Computed values

With r²SCAN, we obtain for the Cd5S3Se2 (100) surface (I-4m2, #119) (film thickness 6.3 Å) an EA of 4.0 eV.

With r²SCAN, we obtain for the Al2NP (11-20) surface (P3m1, #156) (film thickness 7.0 Å) an EA of 3.6 eV.

Calculations on the InAlSb2 (11-20) surface (P3m1, #156) (film thickness 4.5 Å) with PBEsol yield an EA of 3.8 eV.

Calculations on the MgSiO3 ilmenite (10-11) surface (film thickness 7.9 Å) with PBE0@PBE yield an EA of 1.7 eV.